Simulation summary

WTiNb2O8 in Pm, +1% uniaxial strain along [001] | PBEsol | length of lattice vector a: 4.803 angstrom | length of lattice vector b: 2.862 angstrom | lattice constant c: 9.787 angstrom | ρ: 6.734 g/cm³ | average nearest-neighbor distance ⟨dNN⟩: 1.982 angstrom | shortest W–neighbor distance in the first coordination shell: 1.953 angstrom
AgBiNb₂O₆ in Pmm2, at the lattice parameters of AuBiNb₂O₆ | PBEsol | average nearest-neighbor distance ⟨dNN⟩: 2.047 angstrom | mean distance d_avg of the 16 nearest atoms from the Ag site: 2.990 angstrom
La₄FeRu₃Si₄ in I4̄2m | PBEsol | density of states within about 0.4 eV of the Fermi energy: 0.705 states/eV per atom | Voigt–Reuss–Hill shear modulus: 41.63 GPa | E_VRH: 105.6 GPa | C11: 231.6 GPa | C12: 32.73 GPa | C13: 38.12 GPa
Au₂Cl₃ in R3̄c | LAK (remark: doubtful: it includes the strain energy of another functional's geometry) | E_f: -0.2 eV atom⁻¹
SnSi₂O₆ in C222 | PBE | calculated band gap Eg: 3.2 eV
AlAsO₄ in I4̄, (001) biaxial strain, ε = +1.6% | PBEsol | me*: 0.60 m_e
SnWSe₅ in I4mm | PBE | density of states within about 0.2 eV of the Fermi energy: 0.432 states/eV per atom
Ti5C2N3 in R-3m, -1% biaxial strain in the (0001) plane | GFN1-xTB (tight binding) | strain-induced change in total energy: 2.247 meV atom⁻¹ | average in-plane normal stress (+ tensile, − compressive): -4.574 GPa
LaYO3 in P-3m1, +2.25% shear strain between [11-20] and [1-100] | PBE | strain-induced change in total energy: 0.862 meV atom⁻¹ | τ: 0.808 GPa
RhCoPt₂ in C2/m | SevenNet-l3i5 (machine-learned potential) | E_f: 0.0 eV atom⁻¹
NiCdTi₂O₆ in R3, at the lattice parameters of NiZnTi₂O₆ | PBEsol | maximum spin magnetic moment on a single atom: 1.478 μB
K₄TeO₅ in P1̄ | SevenNet-0 (machine-learned potential) | V/N: 18 Å³/atom